{"compound": "ScRu2Au3Zn4", "space_group": "R-3m, #166", "method": "r2SCAN", "formation energy from the elements [eV/atom]": -0.26}